Computed values

At the PET-OMat-S+D3(BJ) (machine-learned potential) level, Cs5Sr2Bi3 (I4/mmm) shows a G_VRH of 7.58 GPa, a VRH Young's modulus of 19.18 GPa, a single-crystal elastic constant C11 of 23.92 GPa, a single-crystal elastic constant C12 of 9.34 GPa, a single-crystal elastic constant C13 of 8.20 GPa and a single-crystal elastic constant C33 of 23.24 GPa.